Simulation summary

TASK predicts that titanium iron osmium silicide (Ti$_{2}$Fe$_{3}$OsSi$_{2}$) (No. 160) has a calculated smallest vertical gap minus fundamental gap at the TASK level of 0.02 eV.
PBEsol predicts that (1B + 4P + 1H)/Si(001) in geometry 621654 has a relative energy (starting structure = 0) of -0.80 eV.
the study of a defect in HSE06 (on r2SCAN+rVV10's structures) gives a Ba-for-Cs substitution (Ba$_\text{Cs}$) in cesium copper iodide (Cs$_{2}$CuI$_{3}$) (No. 63) a distance of the deepest charge transition level from the closer band edge, calculated with HSE06 of 0.26 eV and a HSE06 donor level below the CBM of 0.26 eV.
PBEsol gives HfO2: monoclinic HfO2 with 1 Al and 1 N added, and 1 Hf and 2 O removed, in charge state −2, structure 3550cd a relative energy (starting structure = 0) of -0.21 eV.